Crystal & Space group & Method & avg. distance from Ag to its 12 NNs [Å] \\
\hline
AgZn₃ & Imm2, orthorhombic & DFT (PBEsol) & 2.746 \\
Ag₄Cu₂GaSn & Amm2, orthorhombic & r2SCAN meta-GGA & 2.858 \\
Au2In4AgSn3 & Amm2 & DFT (PBEsol) & 3.238 \\